DFT results

AM05 gives rhombohedral LiScAlBiO6 in R3, No. 146 a volume of 11.2 Å³ per atom.

HSE06 predicts that HfNF in R-3m has a mean electron effective mass of 0.88 electron masses.

SevenNet-l3i5 (machine-learned potential) gives tetragonal AgMn2GaTe4 in I-42m, No. 121 a formation energy of -0.21 eV per atom.

WC gives rhombohedral Ti3Mo3PtAl in R3, No. 146 a calculated band gap of 0.00 eV.

HSE06 gives trigonal Mo4S2Se5Te in P3m1, No. 156 a calculated band gap of 0.00 eV.

HSE12 predicts that rhombohedral CsLi2Sb in R-3m, No. 166 has a calculated smallest direct gap of 1.333 eV and a hole mass (harmonic mean over directions) of 0.322 m_e.

r2SCAN+D3(BJ) gives monoclinic SrOBr in C2/m, No. 12 (external pressure of 3 GPa) a calculated band gap of 3.05 eV.

r2SCAN+rVV10 predicts that Mn2PtNi9 in P-3m1 (remark: doubtful: it includes the strain energy of another functional's geometry) has an energy of mixing from MnNi3 and PtNi3 in the Pm-3m structure of 16.21 meV/atom.

MS0 gives HfSn3O8 in Pm (on the lattice of HfTi3O8) a calculated smallest direct gap of 2.915 eV.

PBEsol predicts that orthorhombic AlGa2NAs2 in Imm2, No. 44 (+2.25% axial strain in the [100] direction) has a calculated band gap of 0.00 eV.

rMGGAC gives rhombohedral SrPbSn2O6 in R3, No. 146 ([0001] axis strained by +1.6%, remaining dimensions unchanged) (remark: doubtful: the run may have ended in a false, metastable or unconverged electronic or spin state) a calculated band gap of 3.05 eV.

PBEsol predicts that rhombohedral CaAgAl4Ge2 in R-3m, No. 166 has a density of states within about 0.2 eV of the Fermi level of 0.172 states/eV per atom, a shear modulus (Hill average) of 41.07 GPa, a Young's modulus (Hill average) of 102.8 GPa, an elastic constant C11 of 137.7 GPa, an elastic constant C12 of 47.99 GPa and an elastic constant C13 of 36.17 GPa.

MACE-MPA-0 (machine-learned potential) gives CuInSiSe4 in I-4 a bulk modulus of 32 GPa.

PET-OMAD-S (machine-learned potential) predicts that InGaNBi in P3m1 has a formation energy of 0.14 eV per atom.

HSE06 gives tetragonal Nb2Pd in I4/mcm, No. 140 (biaxially strained by -1.6% in the (001) plane) a density of states within about 0.2 eV of the Fermi level of 0.855 states/eV per atom, an energy relative to the unstrained cell of 10.97 meV/atom and a mean in-plane stress, positive in tension of -6.539 GPa.

PBEsol predicts that monoclinic Cs4AuCuAs2 in C2/m, No. 12 (+1.5% axial strain in the [100] direction) (remark: doubtful) has a static dielectric constant of 14.1.